DFT results

compound & symmetry & system & functional & remark & surface energy [J/m²] \\
\hline
Pt5Sn & Cmmm & (100) surface, 10.0 Å film & PET-OMAD-S (machine-learned potential) & - & 1.7 \\
AlB2-type GdB$_{2}$(11$\bar{2}$0) & - & 8.2 Å thick & PET-OMat-S (machine-learned potential) & - & 1.5 \\
hexagonal Ti$_{5}$Co(10$\bar{1}$0) & P6$_{3}$/mmc, hexagonal & 9.4 Å thick & MEAM (force field) & - & 2.5 \\
orthorhombic TaW$_{2}$Mo(010) & Imm2, orthorhombic & 11.2 Å thick & PBEsol & - & 3.3 \\
tetragonal KBH$_{4}$(100) & P4$_{2}$/nmc, tetragonal & 9.3 Å thick & LAK & doubtful: it includes the strain energy of another functional's geometry & 0.3 \\
monoclinic YAu$_{4}$(110) & C2/m, monoclinic & 10.6 Å thick & rMS-RPBEl & doubtful: it includes the strain energy of another functional's geometry & 1.2 \\
TaNi4Ga & C2/m & (100) surface, 6.4 Å film & r2SCAN+rVV10 & - & 2.3 \\
RhPSe & P213 & (110) surface, 8.2 Å film & AM05 & doubtful: it includes the strain energy of another functional's geometry & 1.9 \\
orthorhombic Fe$_{6}$Pt$_{5}$Ni(001) & Immm, orthorhombic & 16.9 Å thick & EAM (force field) & - & 2.7 \\
tetragonal RuRh$_{4}$(001) & I4/m, tetragonal & 5.7 Å thick & HSE06 & doubtful: it includes the strain energy of another functional's geometry & 2.8 \\
tetragonal SrAu$_{2}$Ge$_{2}$(110) & P4/nmm, tetragonal & 6.7 Å thick & r²SCAN & - & 0.8 \\
rhombohedral ordered In$_{0.5}$Al$_{0.5}$Te(11$\bar{2}$0) & R3m, rhombohedral & 4.1 Å thick & PBEsol & - & 0.2 \\
orthorhombic BaPtBi$_{3}$(010) & Pmn2$_{1}$, orthorhombic & 19.6 Å thick & PBEsol & - & 0.4 \\
PdNiSb & F-43m & (110) surface, 8.3 Å film & MACE-MPA-0 (machine-learned potential) & - & 0.9 \\
monoclinic ordered Cd$_{0.8}$Zn$_{0.2}$Se$_{0.2}$Te$_{0.8}$(010) & Cm, monoclinic & 6.7 Å thick & HSE06 & - & 0.3 \\
monoclinic Pt$_{2}$Pd$_{4}$In(110) & C2/m, monoclinic & 10.7 Å thick & mBEEF & doubtful: it includes the strain energy of another functional's geometry & 1.6 \\
tetragonal GeSc$_{2}$Te$_{4}$(100) & I$\bar{4}$m2, tetragonal & 8.7 Å thick & PET-OMAD-S (machine-learned potential) & - & 0.3 \\
tetragonal Ti$_{2}$TaMn$_{3}$(101) & P4/mmm, tetragonal & 11.3 Å thick & AM05 & doubtful: it includes the strain energy of another functional's geometry & 3.4 \\
tetragonal Sc$_{4}$HfPd$_{5}$(110) & P4/mmm, tetragonal & 9.2 Å thick & r²SCAN & - & 1.3 \\
RuCu2Al3 & P4/mmm & (101) surface, 14.2 Å film & LDA & doubtful: it includes the strain energy of another functional's geometry & 2.2 \\
RbBr2Cl & Cm & (010) surface, 5.1 Å film & PBEsol & - & 0.1 \\
tetragonal PtPb$_{2}$(100) & I4/mcm, tetragonal & 7.0 Å thick & HSE06 & doubtful: it includes the strain energy of another functional's geometry & 0.3 \\
monoclinic ordered In$_{0.4}$Al$_{0.6}$N(100) & C2, monoclinic & 10.9 Å thick & HSE06 & - & 2.8 \\
tetragonal YAu$_{2}$Al$_{2}$(100) & I4/mmm, tetragonal & 4.1 Å thick & MACE-MPA-0 (machine-learned potential) & - & 1.2 \\